First-principles data

When Ta3Nb2C5 in No. 71 is calculated with r2SCAN, the cell volume per atom is 11.2 Å³/atom. We ran r2SCAN on the Al_Zn defect in Mo3Zn in No. 223 (1 out of 8) and found that its unit cell dimension a is 4.932 Å, its mean dopant-site bond length (CN = 12) is 2.759 Å and its lattice volume change on a per-atom basis is 0.135 %. When a (110)-oriented MgPtPdGe surface in No. 216 (8.8 Å thick film) is calculated with r2SCAN, the work function Φ is 4.27 eV. We ran PBEsol on the neutral V_Nb defect in lacunar spinel Nb4GaS8 (26 atoms per supercell, pure elements as reference) and found that its formation enthalpy is 3.89 eV. We ran HSE06 on the Cu_Ag defect (site 2 of 2) in AgAl5 in No. 156 (1 out of 8) and found that its near-Fermi-level density of states (DOS, window half-width ≈ 0.4 eV) is 0.325 states/eV per atom. We ran r2SCAN+D3(BJ) on a 2D slab of NbCoTe2 in No. 64 (1 monolayer) and found that its near-Fermi-level density of states (DOS, window half-width ≈ 0.2 eV) is 0.686 states/eV per atom. We ran rVV10 on the Cl_S defect (site 2 of 3) in V2Pt2S3Se5 in No. 8 (1 out of 6) (remark: doubtful: it relaxed to a cell whose proportions differ from the given one's by over 8%) and found that its near-Fermi-level density of states (DOS, window half-width ≈ 0.4 eV) is 0.482 states/eV per atom, its spin polarization ratio near the Fermi energy is 50.02 %, its total spin magnetic moment of the cell is 4.555 Bohr magnetons and its maximum spin magnetic moment on a single atom is 1.694 Bohr magnetons. When the neutral Bi_Ca defect in SrCaAgBi in No. 216 (32 atoms per supercell, pure elements as reference) is calculated with PBEsol, the formation enthalpy is 1.96 eV. When a (010)-oriented CuGa2AsSe2 surface in No. 36 (10.3 Å thick film) is calculated with r2SCAN, the ionization energy is 5.01 eV. When a neutral In vacancy in InGa3N4 in P-4m2 (32-atom cell) is calculated with PBEsol+D3(BJ), the total spin magnetic moment of the cell is 2.962 Bohr magnetons and the maximum spin magnetic moment on a single atom is 0.446 Bohr magnetons. We ran OFR2 on the Zr_Ca defect in CaLaAl2Si2 in No. 164 (1 out of 4) and found that its ΔE_sub is 0.15 eV. We ran PBEsol on a (10-10)-oriented Ba2Al surface in No. 189 (22.7 Å thick film) and found that its near-Fermi-level density of states (DOS, window half-width ≈ 0.2 eV) is 1.111 states/eV per atom.